DFT results

Holes in Dion–Jacobson perovskite Nb$_{3}$Sr$_{2}$RbO$_{10}$ was studied in r²SCAN + spin-orbit coupling, where its thermoelectric power (TEP) at 300 K with doping of 1e+18 per cubic centimetre equals 744 μV/K, its thermoelectric power (TEP) at 300 K with doping of 1e+19 per cubic centimetre equals 545 μV/K, its thermoelectric power (TEP) at 300 K with doping of 1e+20 per cubic centimetre equals 348 μV/K and its thermoelectric power (TEP) at 300 K with doping of 1e+21 per cubic centimetre equals 158 μV/K.

Within r²SCAN + spin-orbit coupling, holes in monoclinic SrV$_{2}$O$_{6}$ (strontium metavanadate) (C2/c, monoclinic) (remark: The holes are so heavy that they may hop rather than move in bands, which the calculation assumes) is found to have a thermoelectric power (TEP) at 300 K with doping of 1e+18 per cubic centimetre of 798 μV/K, a thermoelectric power (TEP) at 300 K with doping of 1e+19 per cubic centimetre of 600 μV/K, a thermoelectric power (TEP) at 300 K with doping of 1e+20 per cubic centimetre of 402 μV/K and a thermoelectric power (TEP) at 300 K with doping of 1e+21 per cubic centimetre of 210 μV/K.

Electrons in CaFe2O4-type calcium gallate was studied in HSE06 + spin-orbit coupling, where its thermoelectric power (TEP) at 300 K with doping of 1e+18 per cubic centimetre equals -347 μV/K, its thermoelectric power (TEP) at 300 K with doping of 1e+19 per cubic centimetre equals -163 μV/K and its thermoelectric power (TEP) at 300 K with doping of 1e+20 per cubic centimetre equals -45 μV/K.

Holes in hexagonal KAs$_{4}$O$_{6}$N$_{3}$ (P6/mmm, hexagonal) was studied in HSE06 + spin-orbit coupling, where its thermoelectric power (TEP) at 300 K with doping of 1e+18 per cubic centimetre equals 685 μV/K, its thermoelectric power (TEP) at 300 K with doping of 1e+19 per cubic centimetre equals 487 μV/K, its thermoelectric power (TEP) at 300 K with doping of 1e+20 per cubic centimetre equals 291 μV/K and its thermoelectric power (TEP) at 300 K with doping of 1e+21 per cubic centimetre equals 107 μV/K.

Within HSE06 + spin-orbit coupling, holes in bridgmanite (MgSiO3) (Pnma) is found to have a thermoelectric power (TEP) at 300 K with doping of 1e+18 per cubic centimetre of 717 μV/K, a thermoelectric power (TEP) at 300 K with doping of 1e+19 per cubic centimetre of 519 μV/K, a thermoelectric power (TEP) at 300 K with doping of 1e+20 per cubic centimetre of 328 μV/K and a thermoelectric power (TEP) at 300 K with doping of 1e+21 per cubic centimetre of 161 μV/K.

Holes in Ca3ZnO4 (P4/mmm) was studied in r²SCAN + spin-orbit coupling, where its thermoelectric power (TEP) at 300 K with doping of 1e+18 per cubic centimetre equals 738 μV/K, its thermoelectric power (TEP) at 300 K with doping of 1e+19 per cubic centimetre equals 540 μV/K, its thermoelectric power (TEP) at 300 K with doping of 1e+20 per cubic centimetre equals 343 μV/K and its thermoelectric power (TEP) at 300 K with doping of 1e+21 per cubic centimetre equals 154 μV/K.

Within r²SCAN + spin-orbit coupling, holes in monoclinic SnAgF$_{5}$ (C2/c, monoclinic) (remark: The holes are so heavy that they may hop rather than move in bands, which the calculation assumes) is found to have a thermoelectric power (TEP) at 300 K with doping of 1e+18 per cubic centimetre of 811 μV/K, a thermoelectric power (TEP) at 300 K with doping of 1e+19 per cubic centimetre of 613 μV/K, a thermoelectric power (TEP) at 300 K with doping of 1e+20 per cubic centimetre of 415 μV/K and a thermoelectric power (TEP) at 300 K with doping of 1e+21 per cubic centimetre of 222 μV/K.

Holes in NbOCl3 (P-421m) was studied in r²SCAN + spin-orbit coupling (remark: The holes are so heavy that they may hop rather than move in bands, which the calculation assumes), where its thermoelectric power (TEP) at 300 K with doping of 1e+18 per cubic centimetre equals 796 μV/K, its thermoelectric power (TEP) at 300 K with doping of 1e+19 per cubic centimetre equals 598 μV/K, its thermoelectric power (TEP) at 300 K with doping of 1e+20 per cubic centimetre equals 399 μV/K and its thermoelectric power (TEP) at 300 K with doping of 1e+21 per cubic centimetre equals 198 μV/K.